Relaxed structures from a DFT study of Au on Si's site at the 90° Shockley partial in Si (Fd-3m)

They can include metastable forms and reference structures, such as a clean host or a free molecule. Learned potentials proposed many of the starting structures, and made any amorphous part.

The defect in the dipole's cell (AuSi575, charge -1), relaxed in r2SCAN:
576
Lattice="18.8433 -18.9121 -0.0004 21.0148 18.9121 -0.0003 0 0 15.3992" pbc="T T T"
Si 16.449 -12.988 0.047
Si 23.079 -12.991 0.048
Si 18.666 -12.2 0.041
Si 25.252 -12.159 0.041
Si 11.934 -9.833 0.03
Si 18.642 -9.838 0
Si 14.173 -9.039 0
Si 9.705 -5.782 0.048
Si 30.738 3.43 0.042
Si 30.726 5.831 0.033
Si 32.954 6.685 0.044
Si 26.252 9.068 0
Si 28.493 9.866 0.031
Si 15.162 12.162 0.033
Si 21.748 12.214 0.038
Si 17.334 12.999 0.039
Si 23.963 13.004 0.047
Si 20.999 -16.15 0.102
Si 16.538 -15.35 0.089
Si 7.473 -6.648 0.051
Si 9.695 -3.367 0.069
Si 31.799 -2.928 0.07
Si 5.061 -2.745 0.109
Si 35.339 2.756 0.101
Si 8.643 2.895 0.131
Si 4.333 3.568 0.103
Si 17.231 15.351 0.091
Si 23.863 15.363 0.091
Si 19.407 16.162 0.097
Si 37.919 -0.394 0.186
Si 2.469 0.404 0.192
Si 35.652 0.394 0.239
Si 31.276 -0.665 0.32
Si 4.728 -0.39 0.261
Si 9.087 0.618 0.536
Si 11.359 0.626 1.425
Au 29.177 -0.538 1.561
Si 15.752 -0.397 1.693
Si 24.717 0.401 1.705
Si 13.153 -3.471 1.826
Si 19.917 -3.539 1.832
Si 15.456 -2.741 1.822
Si 22.156 -2.732 1.825
Si 22.445 -0.382 1.754
Si 18.016 0.393 1.756
Si 18.29 2.742 1.818
Si 24.987 2.751 1.822
Si 11.774 2.907 1.786
Si 20.527 3.549 1.83
Si 27.284 3.496 1.828
Si 13.991 3.59 1.805
Si 14.053 5.928 1.845
Si 15.292 -9.838 1.929
Si 21.947 -9.845 1.922
Si 28.518 -9.802 1.871
Si 17.525 -9.054 1.92
Si 24.143 -9.038 1.915
Si 30.729 -6.799 1.864
Si 17.566 -6.69 1.878
Si 24.178 -6.694 1.88
Si 13.087 -5.851 1.88
Si 19.8 -5.898 1.872
Si 26.38 -5.913 1.864
Si 26.516 -3.577 1.851
Si 28.735 -2.899 1.893
Si 20.632 5.909 1.868
Si 27.336 5.872 1.879
Si 16.259 6.698 1.867
Si 22.865 6.704 1.878
Si 9.683 6.795 1.864
Si 16.279 9.042 1.906
Si 22.896 9.067 1.917
Si 11.904 9.799 1.868
Si 18.474 9.853 1.916
Si 25.126 9.857 1.929
Si 17.681 -16.142 2.02
Si 19.88 -15.35 2.018
Si 13.078 -13.017 1.976
Si 19.78 -12.994 1.972
Si 15.308 -12.21 1.965
Si 21.978 -12.199 1.966
Si 10.813 -9.019 1.958
Si 10.828 -6.615 1.961
Si 32.904 -5.986 1.961
Si 6.315 -5.881 1.982
Si 32.838 -3.655 2.021
Si 6.241 -3.509 2.02
Si 34.966 -2.765 2.022
Si 8.464 -2.646 2.031
Si 31.916 2.654 2.005
Si 5.432 2.769 2.039
Si 34.146 3.519 2.009
Si 7.563 3.658 2.043
Si 7.504 5.989 1.972
Si 29.594 6.638 1.954
Si 29.608 9.041 1.957
Si 18.434 12.207 1.959
Si 25.102 12.226 1.967
Si 20.632 13.004 1.968
Si 20.524 15.36 2.013
Si 22.722 16.155 2.023
Si 1.394 -0.398 2.108
Si 38.996 0.409 2.101
Si 34.518 -0.43 2.153
Si 5.798 0.422 2.21
Si 32.18 0.292 2.272
Si 8.08 -0.31 2.395
Si 12.377 -0.304 3.421
Si 27.909 0.325 3.442
Si 14.673 0.403 3.593
Si 25.427 -2.741 3.735
Si 12.028 -2.645 3.743
Si 19.097 -0.4 3.686
Si 25.679 -0.387 3.668
Si 21.355 0.407 3.688
Si 15 2.745 3.722
Si 17.223 3.535 3.746
Si 10.772 3.755 3.738
Si 18.636 -9.844 3.85
Si 25.223 -9.832 3.844
Si 20.851 -9.051 3.841
Si 27.419 -9.061 3.801
Si 14.165 -9.048 3.85
Si 14.2 -6.667 3.81
Si 20.887 -6.692 3.803
Si 27.426 -6.745 3.787
Si 29.658 -6.121 3.813
Si 16.456 -5.902 3.798
Si 23.1 -5.889 3.794
Si 29.665 -3.838 3.787
Si 16.561 -3.539 3.752
Si 23.211 -3.534 3.758
Si 18.825 -2.751 3.752
Si 28.343 2.644 3.77
Si 21.616 2.76 3.75
Si 23.878 3.549 3.753
Si 17.325 5.892 3.786
Si 23.973 5.913 3.797
Si 10.778 6.06 3.777
Si 12.999 6.732 3.775
Si 19.539 6.698 3.797
Si 26.225 6.687 3.81
Si 13.001 9.051 3.797
Si 19.569 9.057 3.836
Si 26.252 9.066 3.849
Si 15.196 9.83 3.835
Si 21.783 9.854 3.847
Si 16.534 -15.353 3.934
Si 16.445 -12.992 3.895
Si 23.077 -12.994 3.897
Si 18.662 -12.205 3.89
Si 25.25 -12.164 3.891
Si 11.925 -9.849 3.881
Si 7.473 -6.649 3.901
Si 9.705 -5.783 3.897
Si 9.696 -3.367 3.919
Si 35.332 2.755 3.94
Si 30.686 3.366 3.905
Si 30.703 5.787 3.89
Si 32.935 6.661 3.897
Si 28.492 9.865 3.881
Si 15.161 12.164 3.879
Si 21.748 12.214 3.887
Si 17.332 13.001 3.888
Si 23.963 13.004 3.896
Si 17.229 15.355 3.939
Si 23.863 15.363 3.939
Si 19.404 16.163 3.942
Si 20.997 -16.152 3.95
Si 31.76 -2.902 3.97
Si 5.061 -2.745 3.958
Si 37.895 -0.395 4.014
Si 2.469 0.403 4.038
Si 8.645 2.895 3.981
Si 4.331 3.566 3.953
Si 4.729 -0.39 4.11
Si 35.615 0.39 4.055
Si 31.248 -0.626 4.318
Si 9.089 0.618 4.386
Si 28.99 -0.617 5.25
Si 11.361 0.625 5.276
Si 15.752 -0.398 5.543
Si 28.644 -2.908 5.642
Si 22.386 -0.383 5.635
Si 18.016 0.391 5.607
Si 24.625 0.415 5.595
Si 11.775 2.907 5.637
Si 28.52 -9.806 5.723
Si 30.75 -6.829 5.741
Si 17.561 -6.693 5.729
Si 24.164 -6.697 5.724
Si 13.086 -5.852 5.73
Si 19.794 -5.902 5.723
Si 26.369 -5.93 5.704
Si 26.43 -3.592 5.667
Si 13.153 -3.472 5.675
Si 19.905 -3.542 5.685
Si 15.456 -2.743 5.671
Si 22.14 -2.737 5.678
Si 18.291 2.74 5.667
Si 24.962 2.76 5.685
Si 20.526 3.548 5.679
Si 27.256 3.514 5.686
Si 13.992 3.59 5.656
Si 14.053 5.928 5.697
Si 20.632 5.908 5.717
Si 27.325 5.886 5.742
Si 16.259 6.698 5.716
Si 22.864 6.703 5.727
Si 9.684 6.792 5.716
Si 11.912 9.776 5.735
Si 13.081 -13.019 5.825
Si 19.779 -12.995 5.821
Si 15.309 -12.211 5.814
Si 21.977 -12.201 5.815
Si 15.291 -9.839 5.779
Si 21.944 -9.846 5.772
Si 17.523 -9.056 5.769
Si 10.811 -9.021 5.807
Si 24.14 -9.041 5.763
Si 10.827 -6.616 5.81
Si 32.916 -5.988 5.813
Si 6.315 -5.881 5.831
Si 7.505 5.988 5.822
Si 29.589 6.634 5.805
Si 16.28 9.042 5.755
Si 29.607 9.039 5.806
Si 22.896 9.067 5.767
Si 18.474 9.853 5.765
Si 25.126 9.856 5.778
Si 18.435 12.208 5.806
Si 25.102 12.226 5.815
Si 20.631 13.006 5.816
Si 17.679 -16.143 5.865
Si 19.878 -15.351 5.865
Si 32.857 -3.653 5.874
Si 6.242 -3.509 5.869
Si 34.982 -2.76 5.878
Si 8.464 -2.646 5.88
Si 1.385 -0.397 5.949
Si 38.982 0.407 5.934
Si 31.938 2.654 5.855
Si 5.432 2.769 5.888
Si 34.161 3.519 5.857
Si 7.563 3.657 5.893
Si 20.524 15.362 5.86
Si 22.721 16.157 5.869
Si 34.584 -0.415 6.026
Si 5.799 0.423 6.058
Si 8.081 -0.31 6.244
Si 32.293 0.306 6.171
Si 12.38 -0.305 7.272
Si 28.039 0.307 7.27
Si 14.678 0.4 7.447
Si 25.746 -0.393 7.465
Si 27.422 -9.052 7.649
Si 27.425 -6.732 7.633
Si 29.644 -6.055 7.632
Si 16.455 -5.902 7.649
Si 23.102 -5.887 7.645
Si 29.645 -3.747 7.596
Si 16.557 -3.54 7.605
Si 23.208 -3.53 7.607
Si 18.819 -2.752 7.607
Si 25.429 -2.74 7.585
Si 12.029 -2.646 7.593
Si 19.076 -0.4 7.55
Si 21.322 0.411 7.562
Si 15.002 2.743 7.572
Si 28.386 2.656 7.584
Si 21.605 2.763 7.607
Si 17.225 3.532 7.596
Si 23.864 3.557 7.612
Si 10.771 3.754 7.589
Si 17.327 5.888 7.635
Si 10.779 6.058 7.629
Si 13.002 6.723 7.633
Si 19.54 6.697 7.647
Si 16.449 -12.989 7.745
Si 23.078 -12.992 7.746
Si 18.665 -12.202 7.74
Si 25.252 -12.16 7.74
Si 11.927 -9.847 7.73
Si 18.637 -9.842 7.699
Si 25.225 -9.826 7.693
Si 14.167 -9.047 7.7
Si 20.852 -9.049 7.692
Si 14.199 -6.666 7.66
Si 20.887 -6.69 7.653
Si 9.705 -5.782 7.747
Si 30.712 5.798 7.739
Si 23.966 5.92 7.653
Si 26.217 6.699 7.665
Si 32.943 6.665 7.745
Si 13.007 9.04 7.659
Si 19.57 9.056 7.685
Si 26.248 9.076 7.704
Si 15.2 9.827 7.686
Si 21.783 9.853 7.696
Si 28.491 9.866 7.73
Si 15.169 12.162 7.73
Si 21.749 12.214 7.735
Si 17.339 13 7.739
Si 23.962 13.008 7.743
Si 20.997 -16.15 7.798
Si 16.543 -15.349 7.785
Si 7.473 -6.648 7.751
Si 9.696 -3.367 7.769
Si 31.776 -2.892 7.811
Si 5.061 -2.743 7.806
Si 35.346 2.758 7.793
Si 8.644 2.895 7.831
Si 30.718 3.38 7.751
Si 4.332 3.568 7.801
Si 17.24 15.354 7.791
Si 23.863 15.366 7.786
Si 19.414 16.163 7.795
Si 37.928 -0.392 7.874
Si 2.466 0.404 7.881
Si 35.668 0.4 7.923
Si 4.726 -0.389 7.955
Si 31.322 -0.611 8.186
Si 9.087 0.617 8.235
Si 29.063 -0.613 9.12
Si 11.359 0.624 9.125
Si 15.752 -0.398 9.402
Si 24.685 0.408 9.419
Si 26.441 -3.581 9.518
Si 13.154 -3.472 9.527
Si 19.911 -3.54 9.536
Si 28.657 -2.896 9.504
Si 15.457 -2.743 9.526
Si 22.147 -2.733 9.531
Si 22.424 -0.383 9.469
Si 18.016 0.392 9.474
Si 18.288 2.742 9.522
Si 24.975 2.756 9.526
Si 11.775 2.905 9.487
Si 20.523 3.55 9.537
Si 27.275 3.493 9.519
Si 13.993 3.583 9.507
Si 14.057 5.918 9.549
Si 15.294 -9.836 9.629
Si 21.948 -9.842 9.622
Si 28.519 -9.8 9.572
Si 17.526 -9.053 9.62
Si 24.144 -9.035 9.613
Si 30.734 -6.785 9.57
Si 17.564 -6.69 9.579
Si 24.169 -6.691 9.575
Si 13.087 -5.852 9.581
Si 19.798 -5.899 9.574
Si 26.375 -5.921 9.554
Si 20.63 5.91 9.571
Si 27.334 5.875 9.576
Si 16.261 6.692 9.564
Si 22.861 6.706 9.582
Si 9.684 6.796 9.564
Si 16.285 9.035 9.601
Si 22.894 9.07 9.619
Si 11.903 9.808 9.572
Si 18.478 9.85 9.615
Si 25.121 9.87 9.627
Si 17.687 -16.139 9.717
Si 19.884 -15.347 9.716
Si 13.087 -13.014 9.675
Si 19.783 -12.991 9.671
Si 15.314 -12.207 9.665
Si 21.98 -12.197 9.665
Si 10.813 -9.02 9.657
Si 10.828 -6.615 9.66
Si 32.917 -5.988 9.658
Si 6.314 -5.878 9.68
Si 32.858 -3.656 9.721
Si 6.24 -3.507 9.719
Si 34.985 -2.76 9.723
Si 8.463 -2.645 9.729
Si 31.952 2.661 9.71
Si 5.431 2.77 9.738
Si 34.173 3.525 9.708
Si 7.561 3.66 9.743
Si 7.505 5.991 9.672
Si 29.593 6.637 9.652
Si 29.608 9.042 9.655
Si 18.441 12.205 9.656
Si 25.098 12.236 9.665
Si 20.636 13.004 9.666
Si 20.532 15.361 9.711
Si 22.727 16.156 9.721
Si 1.402 -0.396 9.802
Si 39.01 0.412 9.791
Si 34.617 -0.41 9.877
Si 5.794 0.423 9.908
Si 32.338 0.319 10.039
Si 8.077 -0.309 10.093
Si 12.374 -0.305 11.122
Si 28.067 0.326 11.116
Si 25.779 -0.388 11.314
Si 14.669 0.4 11.298
Si 25.446 -2.733 11.441
Si 12.027 -2.645 11.443
Si 19.112 -0.4 11.403
Si 21.38 0.405 11.418
Si 14.999 2.742 11.425
Si 28.396 2.673 11.436
Si 17.221 3.536 11.449
Si 10.77 3.755 11.437
Si 18.641 -9.838 11.549
Si 25.227 -9.822 11.543
Si 14.17 -9.043 11.55
Si 20.856 -9.044 11.542
Si 27.424 -9.047 11.499
Si 14.203 -6.663 11.51
Si 20.894 -6.685 11.503
Si 27.429 -6.725 11.484
Si 29.646 -6.042 11.486
Si 16.46 -5.899 11.5
Si 23.109 -5.881 11.496
Si 29.652 -3.732 11.467
Si 16.566 -3.537 11.458
Si 23.222 -3.523 11.459
Si 18.832 -2.75 11.462
Si 21.619 2.76 11.456
Si 23.88 3.548 11.462
Si 17.325 5.892 11.488
Si 23.973 5.915 11.5
Si 10.777 6.059 11.477
Si 12.998 6.731 11.473
Si 19.538 6.699 11.499
Si 26.219 6.705 11.497
Si 13.002 9.05 11.493
Si 19.569 9.058 11.537
Si 26.248 9.08 11.541
Si 15.201 9.818 11.528
Si 21.783 9.856 11.548
Si 16.55 -15.345 11.635
Si 16.454 -12.985 11.595
Si 23.079 -12.99 11.597
Si 18.669 -12.198 11.59
Si 25.253 -12.157 11.591
Si 11.93 -9.842 11.58
Si 7.472 -6.645 11.599
Si 9.705 -5.781 11.596
Si 9.695 -3.366 11.618
Si 35.355 2.761 11.644
Si 30.727 3.39 11.601
Si 30.716 5.806 11.588
Si 32.947 6.671 11.595
Si 28.491 9.871 11.577
Si 15.173 12.148 11.57
Si 21.749 12.216 11.588
Si 17.34 12.996 11.585
Si 23.963 13.008 11.598
Si 17.243 15.35 11.636
Si 23.864 15.366 11.641
Si 19.417 16.162 11.642
Si 20.998 -16.149 11.651
Si 31.79 -2.894 11.659
Si 5.061 -2.743 11.658
Si 37.947 -0.391 11.722
Si 2.467 0.405 11.74
Si 8.643 2.896 11.68
Si 4.332 3.569 11.653
Si 4.728 -0.389 11.81
Si 35.696 0.405 11.772
Si 31.35 -0.609 12.023
Si 9.084 0.618 12.085
Si 29.101 -0.576 12.971
Si 11.356 0.625 12.975
Si 15.752 -0.398 13.245
Si 22.486 -0.382 13.339
Si 18.016 0.393 13.31
Si 24.782 0.399 13.31
Si 11.773 2.907 13.336
Si 28.519 -9.8 13.421
Si 30.737 -6.8 13.415
Si 17.57 -6.686 13.43
Si 24.177 -6.685 13.426
Si 19.806 -5.894 13.425
Si 26.383 -5.913 13.407
Si 13.088 -5.85 13.43
Si 26.464 -3.57 13.375
Si 13.153 -3.47 13.376
Si 19.929 -3.535 13.39
Si 28.676 -2.865 13.382
Si 15.457 -2.742 13.373
Si 22.174 -2.729 13.391
Si 18.291 2.742 13.369
Si 24.994 2.758 13.381
Si 20.527 3.55 13.382
Si 27.273 3.538 13.354
Si 13.989 3.59 13.355
Si 14.052 5.928 13.395
Si 20.632 5.91 13.419
Si 27.33 5.907 13.412
Si 16.258 6.699 13.417
Si 22.865 6.704 13.428
Si 9.683 6.796 13.413
Si 11.905 9.799 13.415
Si 13.091 -13.009 13.525
Si 19.782 -12.991 13.522
Si 15.317 -12.203 13.514
Si 21.981 -12.195 13.516
Si 15.298 -9.832 13.479
Si 21.95 -9.84 13.472
Si 10.815 -9.014 13.506
Si 17.53 -9.049 13.47
Si 24.146 -9.031 13.464
Si 10.829 -6.612 13.509
Si 32.923 -6.014 13.496
Si 6.315 -5.88 13.531
Si 7.504 5.991 13.521
Si 29.595 6.651 13.498
Si 16.279 9.042 13.456
Si 22.896 9.068 13.467
Si 29.609 9.05 13.502
Si 18.474 9.853 13.466
Si 25.127 9.857 13.478
Si 18.436 12.207 13.509
Si 25.101 12.227 13.516
Si 20.632 13.006 13.518
Si 17.683 -16.141 13.571
Si 19.882 -15.348 13.569
Si 32.873 -3.692 13.554
Si 6.241 -3.509 13.57
Si 34.987 -2.768 13.567
Si 8.463 -2.646 13.58
Si 31.96 2.668 13.557
Si 5.432 2.77 13.588
Si 34.177 3.53 13.556
Si 7.562 3.66 13.593
Si 20.526 15.362 13.564
Si 22.722 16.157 13.574
Si 1.395 -0.396 13.66
Si 34.636 -0.416 13.709
Si 38.997 0.41 13.654
Si 5.797 0.423 13.76
Si 8.079 -0.31 13.944
Si 32.376 0.327 13.867
Si 12.376 -0.304 14.97
Si 28.281 0.443 14.996
Si 14.673 0.403 15.143
Si 19.099 -0.399 15.238
Si 25.936 -0.387 15.214
Si 21.358 0.408 15.243
Si 27.421 -9.047 15.349
Si 27.428 -6.727 15.338
Si 29.645 -6.051 15.324
Si 16.46 -5.898 15.348
Si 29.652 -3.747 15.342
Si 16.563 -3.536 15.303
Si 23.259 -3.513 15.318
Si 18.827 -2.749 15.304
Si 25.502 -2.726 15.317
Si 12.027 -2.645 15.292
Si 14.999 2.746 15.271
Si 21.618 2.761 15.302
Si 28.419 2.762 15.259
Si 17.223 3.536 15.296
Si 23.88 3.551 15.307
Si 10.77 3.755 15.287
Si 17.325 5.892 15.336
Si 23.973 5.915 15.348
Si 10.777 6.06 15.326
Si 12.998 6.733 15.324
Si 19.539 6.699 15.347
Si 13 9.051 15.344
Si 25.226 -9.825 15.393
Si 20.858 -9.042 15.392
Si 14.204 -6.66 15.359
Si 20.902 -6.681 15.354
Si 23.121 -5.874 15.35
Si 26.224 6.689 15.358
Si 19.569 9.058 15.386
Si 15.197 9.829 15.386
Si 21.783 9.854 15.397
